DFT results

LDA predicts that monoclinic Be2Si2As3P [C2] (remark: doubtful: it includes the strain energy of another functional's geometry) has a mixing energy relative to BeSiP2 and BeSiAs2 in the I-42d structure of 3.176 meV atom⁻¹.